First-principles data

[HSE06 hybrid DFT] tetragonal GaAlAu4Y6 (I4/mmm, tetragonal): density of states within about 0.4 eV of the Fermi level = 0.431 states/eV per atom, shear modulus (Hill average) = 38.24 GPa, Young's modulus (Hill average) = 98.76 GPa, highest zone-centre vibration of the computed cell = 257.3 cm⁻¹, energy of mixing from Y3Au2Al and Y3Au2Ga in the P4/mmm structure = 2.490 meV/atom, Poisson's ratio (Hill average) = 0.291